TaNiP (space group Pnma) by r²SCAN -> distance between the nearest nickel and phosphorus atoms 2.26 Å, distance between the nearest tantalum and phosphorus atoms 2.59 Å